transition-state theory on optB88-vdW//r2SCAN+rVV10 predicts that the reaction [C2H3O2]* + AlMe2(OiPr) → Me* + [C2H3O2]AlMe(OiPr) (AlMe2(OiPr) = isopropoxodimethylaluminium) at a full inhibitor layer of acetic acid (bound by AcOH + OH* → C2H3O2* + H2O; 3.4 per nm²) on amorphous SiO$_{2}$ surface with an OH density of 4.1 nm⁻² (surface cell area 1.45 nm², p = 10 Pa) (remark: not checked against measurements; an unconfirmed saddle; one patch of a glass that a learned potential made; the slab has a lower form; with estimated vibrations) has a lg(k/s⁻¹) for the reaction starting from the adsorbed state, 250 °C of -3.1.

transition-state theory on optB88-vdW//r2SCAN+rVV10 gives the reaction Ru(tmm)(CO)3 → Ru(tmm)(CO)2* + CO* (Ru(tmm)(CO)3 = tricarbonyl(trimethylenemethane)ruthenium) at a full inhibitor layer of benzaldehyde (bound by benzaldehyde → C7H5O* + ½ H2; 2.5 per nm²) on clean ruthenium (0001) surface (surface cell area 1.57 nm², p = 10 Pa) (remark: not checked against measurements; from a constrained structure, not a true saddle; other bonds change too; the inhibitors move aside, over an unknown barrier; the top may be a constrained point on the way into the layer; with estimated vibrations) a lg(k/s⁻¹) for the reaction starting from the adsorbed state, 250 °C of -13.0.